Calculated properties

According to binary-encounter-Bethe (BEB) theory on Hartree-Fock orbitals with an ωB97M-V threshold, gaseous AsH2(hmds) (name: (bis(trimethylsilyl)amino)arsine) (remark: this method missed its lab check) has a peak total electron-impact ionisation cross-section of 29.8 Å².